DFT results

Within transition-state theory on r2SCAN+rVV10, the reaction Ge-Se + H2O → Ge-OH + H-Se of one molecule with one Ge-Se bond in amorphous GeSe (at one 2.52 Å bond picked for a low transition state, with the attacked Ge bonded to 3 Se, and the leaving Se to 2 Ge at an angle of 89° to the bond) (remark: not checked against measurements; a learned potential made the glass; the attacked bond doesn't fully break; a higher saddle may lie on the way; no tunnelling or back reaction) is found to have a log₁₀ A (pre-exponential factor A in s⁻¹, with zero-point correction, 25 °C) of 14.1, a log10 of the rate constant in s⁻¹ from the pre-reaction complex at 400 °C of 6.5, a base-10 logarithm of the per-bond reaction rate in s⁻¹ under equilibrium with the gas phase (p = 1 bar, T = 400 °C) of 2.1, a log₁₀ A (pre-exponential factor A in s⁻¹, with zero-point correction, 400 °C) of 12.9, a log10 of the rate constant in s⁻¹ from the pre-reaction complex at 900 °C of 8.9 and a base-10 logarithm of the per-bond reaction rate in s⁻¹ under equilibrium with the gas phase (p = 1 bar, T = 900 °C) of 3.7.
The reaction Ge-O + HCl → Ge-Cl + H-O of one molecule with one Ge-O bond in amorphous GeO2 network (at one 1.74 Å bond picked as typical, with the attacked Ge bonded to 4 O, and the leaving O to 2 Ge at an angle of 127° to the bond) was studied in transition-state theory on r2SCAN+rVV10 (remark: not checked against measurements; a learned potential made the glass; other bonds change too; rough, as the saddle's unstable mode wasn't resolved; the attacked bond doesn't fully break; a higher saddle may lie on the way; no tunnelling or back reaction), where its log₁₀ A (pre-exponential factor A in s⁻¹, with zero-point correction, 900 °C) equals 10.5.
Within transition-state theory on r2SCAN+rVV10, the reaction Si-O + HCl → Si-Cl + H-O of one molecule with one Si-O bond in x = 1.5 composition of a-SiOₓ modeled by Si44O66 (at one 1.66 Å bond picked for a low transition state, with the attacked Si bonded to 3 O and 1 Si, and the leaving O to 2 Si at an angle of 121° to the bond) (remark: not checked against measurements; the glass is a bond-switching model; rough, as the saddle's unstable mode wasn't resolved; a higher saddle may lie on the way; no tunnelling or back reaction) is found to have a log₁₀ A (pre-exponential factor A in s⁻¹, with zero-point correction, 900 °C) of 12.3.
Within transition-state theory on r2SCAN+rVV10, the reaction Ge-Se + H2O → Ge-OH + H-Se of one molecule with one Ge-Se bond in amorphous GeSe2 network (at one 2.36 Å bond picked as typical, with the attacked Ge bonded to 4 Se, and the leaving Se to 2 Ge at an angle of 95° to the bond) (remark: not checked against measurements; a learned potential made the glass; a higher saddle may lie on the way; no tunnelling or back reaction) is found to have a log₁₀ A (pre-exponential factor A in s⁻¹, with zero-point correction, 900 °C) of 10.9.